Formula & Symmetry & System & Functional & Remark & Result \\
\hline
N substituting for one Ni atom at a depth of 4.3 Å in Al-terminated NiAl(100) & - & N displaced from the lattice site after relaxation & RPBE on rescaled rev-vdW-DF2 geometries & the same calculation in rev-vdW-DF2 missed its lab check on pure metals; the clean slab may be magnetic & substitution energy of N for Ni (N referenced to gas-phase NH3 minus 3/2 H2, Ni to ferromagnetic bulk Ni) 2.62 eV \\
NiF2 adsorbed on Ni-terminated δ-Ni2Si(100) (axes b < a < c) & - & - & RPBE//rev-vdW-DF2 & the same calculation in rev-vdW-DF2 missed its lab check; a pose with a barely broken bond is lower; some starts fell apart, so it may be short-lived & E_ads (negative if bound) -2.01 eV; E_form (ref. Ni(s), HF(g), H2(g)) 0.03 eV \\
Ge(111) with a single chlorine atom chemisorbed on each first-layer germanium atom & - & etch step (*Ge)3GeCl + HF(g) → (*Ge)2GeClF + *GeH (HF breaking the Ge-Ge back bond), in-plane cell area of 1.25 nm² & rev-vdW-DF2//r²SCAN+rVV10 & r2SCAN+rVV10 missed its lab check on barriers & activation energy E_a with respect to the adsorbed reactant state 2.26 eV; energy of the transition state with respect to the infinitely separated reactants 2.14 eV; reverse barrier 1.19 eV \\
silanol-terminated SiO2 (α-cristobalite, (101) face) with 4.9 single ≡Si–OH sites per nm² & - & Al atom (bonded to 3 Br, and to O of the surface) of intact adsorbed AlBr3, surface coverage 0.61 nm⁻² & PBEsol ΔSCF on r²SCAN+rVV10 geometries & its lab check passed, but had no case like this; its calibration, in a metal, may not carry over & Al 2p3/2 BE (vs. E_vac of the adsorbate-free surface, one-point calibration to experiment) 80.68 eV \\
wurtzite gallium nitride & P6_3mc & pair made of an interstitial H atom and a Be-on-Ga substitution (H_i–Be_Ga), charge 0, C3v symmetry, local vibrational mode: the 4th highest of 5, in a phonon gap & r2SCAN & - & mode kinetic energy fraction on the defect Be 0.32; normalized kinetic energy distribution (KED) weight in the mode for a neighboring N atom 1.01 Å away from the defect's H 0.30; proportion of the vibrational mode's kinetic energy carried by an N neighbour 1.70 Å away from the Be of the defect (greater share of 2 such neighbours) 0.04; fraction of the mode's kinetic energy on an N atom 1.70 Å from the defect's Be (smaller fraction of 2 such atoms) 0.04; normalized kinetic energy distribution (KED) weight in the mode for a neighboring N atom 1.71 Å away from the defect's Be 0.04; mode kinetic energy fraction on the defect H 0.02 \\
substitutional W on an Ga site with added F near the amorphous Al2O3/amorphous InGaZnO4 interface & - & at a depth of 0.5 Å in amorphous InGaZnO4 from interface 1 & HISS & one site in one model; includes a wider rearrangement of the stack; not checked against measurements & passivation energy with respect to molecular F2 for E_F at midgap of amorphous InGaZnO4 (exothermic < 0) -1.74 eV; reaction energy of passivation by HF with release of 1/2 H2, Fermi level at midgap of amorphous InGaZnO4 (negative = exothermic) 1.30 eV \\
Rh (rhodium metal) & Fm-3m & migration of the Mg_Rh–V_Rh pair, path: the lowest for long-range travel & RPBE & the same calculation in PBEsol missed its lab check & migration volume ΔV_m = ∂E_m/∂P 3.0 Å3; lowest slope of migration energy vs. tensile biaxial strain in the (111) plane among hop orientations -81 meV/%; rate of change of the diffusion barrier with equibiaxial tensile strain in the (111) plane, highest value over orientations -53 meV/%; minimum strain derivative of the migration barrier over orientations, uniaxial stress along [100] (tensile strain positive) -122 meV/%; max. dE_m/dε over orientations (uniaxial stress ∥ [100], tensile ε > 0) 50 meV/% \\
S substituting for Mo at the (112)[1-10] symmetric tilt grain boundary in C11b MoSi2 & - & 2.44 solute atoms per nm² & r²SCAN + Landauer transport & this method missed its lab check on pure metals' clean boundaries; the functionals differ widely on the added resistance; may not be converged; sensitive to the cell, as the crystal has few channels & added area-specific resistance vs. the undoped boundary -0.5 fΩ m²; areal resistance 14.4 fΩ m²; 1 − T̄ (T̄ = mean electron transmission probability) 65.1 %; Landauer conductance per unit area 0.04533 ×10¹⁵ S/m² \\
ionization of [AlCl(H2O)5]²⁺ in water to H⁺ and the conjugate base [AlCl(OH)(H2O)4]⁺ & - & - & ωB97M-V/SMD//B3LYP-D4 with no outer waters and a literature proton hydration energy & this method missed its lab check; the method's mean absolute error on like measurements is 4.1 log units & ionisation constant pKa at 25 °C -1.8; standard reaction free energy ΔG° at 25 °C -10.4 kJ/mol \\
solid In(iPr-amd)2Cl & - & C2/c molecular crystal with 2 formula units in the primitive unit cell & PBE0-D4//rev-vdW-DF2 & the same calculation in rev-vdW-DF2 missed its lab check on differences between like compounds; melting and decomposition are ignored; this method overstates metal-organics' vapor pressures, on average over tenfold & vapour pressure at 25 °C expressed as log₁₀(p/Pa) -2.0; vapour pressure at 125 °C expressed as log₁₀(p/Pa) 3.2; vapour pressure at 175 °C expressed as log₁₀(p/Pa) 4.9; vapour pressure at 225 °C expressed as log₁₀(p/Pa) 6.3; temperature giving 1 Torr saturation vapor pressure over the solid 372 K \\
(Al, Nb)-codoped t-HfO2 (P42/nmc) with dopants on 3.12% and 3.12% of cation sites, respectively & - & no applied stress, one SQS realization with cell contents Hf30AlNbO64 & LDA & the same calculation in r2SCAN+rVV10 missed its lab check; the cell is held, and may deform if free; functionals disagree widely & tr(ε^S)/3 (static, relative) 62.0; lowest principal static dielectric constant at constant strain 18.6; middle principal static relative permittivity at fixed strain 78.8; greatest principal value of the static relative permittivity tensor at zero strain change 88.6 \\
diamond (carbon) & - & pair made of Mg at a substitutional site and As at a substitutional site (MgC–AsC), most favourable atomic arrangement for each defect charge & DD-r²SCAN & - & V_rel (q = -1, E_F = VBM) 19.8 Å3; V_rel (q = -1, E_F = CBM) 18.9 Å3; strain derivative of the defect formation energy, dE_f/dε, for biaxial tension in the (001) plane, q = -1, E_F at the VBM -1035 meV/%; dE_f/dε for uniaxial stress ∥ [110] (ε > 0 in tension, q = -1, E_F = E_VBM, min. over orientations) -621 meV/%; max. dE_f/dε over orientations (uniaxial stress ∥ [110], tensile ε > 0, q = -1, E_F = E_VBM) -404 meV/% \\
monoclinic gallium(III) oxide & - & interstitial C atom (C_i), net spin moment: 0 μB for charge +2, 1 μB for charge +1 & HISS & one charge is never the lowest (negative U); the host also self-traps holes; such values missed their lab check & emission FWHM at 0 K for hole capture in charge state +1 0.66 eV \\
beta-silicon nitride & - & pair made of an interstitial H atom and a P-on-Si substitution (H_i–P_Si), charge +1, spin 1/2, about C1 symmetry, nucleus: Si with 4 N at 1.73 to 1.74 Å, 2.66 Å from the atom with the most spin & DD-PBE0 on HSE06 geometries & this charge is never the stable one; the isotropic part lacks core polarization & ²⁹Si isotropic hyperfine coupling constant -2.76 MHz; ²⁹Si anisotropic HFCC A_aniso (A∥ = A_iso + 2A_aniso) -0.50 MHz \\
removal of a neutral OH fragment from SeO(OH)⁺ in vacuum to leave SeO⁺ & - & - & ωB97M-V//ωB97X-D3(BJ) & not checked against measurements & E_diss at 0 K 3.52 eV \\
amorphous In-Ga-Zn oxide (In:Ga:Zn = 1:2:1) & - & O atom (bonded to 1 In and 2 Ga; 3.53 Å from the defect) at interstitial H (charge +1; as a hydroxyl; nearest metals Ga at 2.4 Å, Zn at 2.7 Å, In at 2.7 Å, Ga at 2.8 Å and In at 3.0 Å) & r2SCAN & not checked against measurements; a learned potential made the glass; without the cell's charged background, about 0.2 eV higher per unit of positive charge; with the core hole its sign may differ & initial-state O 1s core-level binding energy shift relative to the O average in the defect-free film 0.34 eV; initial-state ΔBE(O 1s) vs. the same atom without the defect 0.10 eV \\
gas-phase reaction Si(CH3)3(N(CH3)2) + Si(NH2)(OSiH3)3 → Si(CH3)3(NH2) + Si(OSiH3)3(N(CH3)2) & - & second reactant: a molecular model of an amino group on oxide; surface modeled: silicon oxynitride & transition-state theory with Eckart tunneling on PW6B95-D3(BJ)//ωB97X-D3(BJ) & not checked against measurements; part of the path wasn't followed, so the barrier may be higher & log10 of the high-pressure-limit rate constant (cm³ molecule⁻¹ s⁻¹) at 100 °C -31.0; log10 of the high-pressure-limit rate constant (cm³ molecule⁻¹ s⁻¹) at 200 °C -28.5; log10 of the high-pressure-limit rate constant (cm³ molecule⁻¹ s⁻¹) at 300 °C -26.9; log10 of the high-pressure-limit rate constant (cm³ molecule⁻¹ s⁻¹) at 400 °C -25.7 \\
single Mo atom on free-standing graphene with a six-atom vacancy (one ring removed) whose 6 edge atoms are each terminated by one F & - & - & RPBE on r²SCAN+rVV10 geometries & the same calculation in r2SCAN+rVV10 missed its lab check; the highest hop lies on one face, not in the crossing & energy at the top of the pass-through barrier, relative to the atom far from the sheet 0.70 eV; saddle-point energy for permeation through the sheet, relative to an adatom on the pristine sheet 0.52 eV \\
α-AlF3(11-20) & - & reaction Al* + 3 F* + 2 H(Me2amd)(g) → Al vacancy + AlF(Me2amd)2(g) + 2 HF(g) (Me2amd = N,N'-dimethylacetamidinate) at a top Al atom (originally bonded to 5 F), 1.39 nm² cell & HSE06-D3(BJ)//r²SCAN+rVV10 & r2SCAN+rVV10 missed its lab check on which materials etch & overall reaction energy per atom removed 3.98 eV \\
centrosymmetric orthorhombic (Pbcn) HfO2 with Si dopants on 6.25% of the metal sites & - & no applied stress, one SQS realization with cell contents Hf30Si2O64 & HSE06 on r²SCAN+rVV10 geometries & not checked against measurements & computed band gap (counting any defect levels) 6.28 eV \\
single Au atom on a suspended 1T-PtSe2 monolayer containing a single Pt vacancy & - & as adsorbed, incident from above & r²SCAN+rVV10 & this method missed its lab check & atom height above the monolayer mid-plane 2.93 Å \\
amorphous In-Ga-Zn-O (In:Ga:Zn = 3:2:1) & - & Ga atom (neighbours O at 1.85, 1.87, 1.89 and 1.90 Å; nearest metal In at 3.01 Å), pristine structure from quench run 2 & LAK ΔSCF on r²SCAN geometries & not checked against measurements; a learned potential made the glass & ΔBE(Ga 2p) relative to the Ga mean in the defect-free film 0.79 eV \\
reduced-density amorphous InGaZnO4 (ρ = 5.24 g cm⁻³) & - & Zn atom (bonded to 4 O at 1.89 to 2.27 Å), pristine structure from quench run 7 & r²SCAN with semicore states & such values missed their lab check; a learned potential made the glass & nuclear quadrupole coupling constant C_Q of ⁶⁷Zn 37.7 MHz \\
gas-phase reaction TiI(NMe2)3 → TiI(NMe2)2 + NMe2 & - & - & a collision-limit estimate on CCSD(T)//PBE0-D3(BJ) & not checked against measurements & common logarithm of an upper bound on the high-pressure-limit rate constant in s⁻¹ at 200 °C -18.8; common logarithm of an upper bound on the high-pressure-limit rate constant in s⁻¹ at 300 °C -11.9; common logarithm of an upper bound on the high-pressure-limit rate constant in s⁻¹ at 400 °C -7.1 \\
surface reaction SiH2I2* → SiHI2* + H* on the Si-terminated MnP-type RhSi(011) surface (axes b < a < c) & - & - & RPBE//rev-vdW-DF2 & it probably has a faster way to split; the saddle is mainly another motion than the bond's breaking; the top lies below the separated reactants or products & transition-state energy relative to the gas-phase reactant 0.23 eV \\
gaseous TeMe(OiPr) & - & - & PBE0-D3(BJ) & - & Te-L bond length (L bound through C) 2.128 Å; Te-L bond length (L bound through O) 1.959 Å; IAO net atomic charge on the central tellurium atom 0.57 e; Bader charge of the central Te atom 0.78 e \\
(201)[010] symmetric tilt grain boundary in θ-CuAl2 & - & - & r2SCAN & - & r_void,max (void center to nearest nucleus) 2.10 Å \\
electron-induced heterolysis CH2OH → CH2⁺ + OH⁻ in the gas phase & - & parent molecule: hydroxymethyl radical & ωB97M-V//ωB97X-D3(BJ) & not checked against measurements & thermodynamic threshold energy at 0 K 13.13 eV \\
gaseous Mg(NH2) & - & name: amidomagnesium & ωB97M-V//ωB97X-D3(BJ) & not checked against measurements & vertical IP 7.04 eV; adiabatic ionisation potential (AIP) 6.99 eV; vertical electron affinity 1.01 eV; AEA 1.08 eV; E(neutral) − E(anion) at the anion's equilibrium geometry 1.09 eV \\
product complex of the gas-phase ligand exchange Pt(MeCp)(CH3)3 + AlH3 → PtH(MeCp)(CH3)2 + AlH2(CH3) & - & singlet spin state & ωB97X-D3(BJ) & - & r(Al–C) for the bond made in the reaction 1.97 Å; Al–C Mayer BO (bond made in the reaction) 1.05 \\
the gas-phase dissociative electron attachment e⁻ + Ge(O)H → GeO⁻ + H & - & - & ωB97M-V//ωB97X-D3(BJ) & not checked against measurements & thermodynamic threshold energy at 0 K 0.40 eV \\
dissociation of gaseous AsH(CF3) into AsH and CF3 & - & - & B2GP-PLYP-D3(BJ)//ωB97X-D3(BJ) & not checked against measurements & 0 K bond dissociation energy 2.44 eV \\